When the CpNi(allyl)/N<sub>2</sub>H<sub>4</sub> thermal ALD process for Ni on a Ni(111) surface (doses: 10 Pa for 2 s then 100 Pa for 10 s, with 5 s purges) is calculated with a mean-field microkinetic model on optB88-vdW//rev-vdW-DF2 (worse than guessing on published processes) (remark: this model missed its lab check; the model has no sink for the precursor's carbon, so any that stays limits growth; no sign that the precursor is stable; saturation is unsure, as dense layers rebuild the surface), the top of the ALD temperature window over a 50 to 400 °C sweep is 400 °C.